DFT results

Ag₂GeTe₄Tl₂ in No. 42, neutral vacant Ag site (Va(Ag)) by r2SCAN+rVV10 -> vacancy-induced change in total magnetic moment 0.00 μB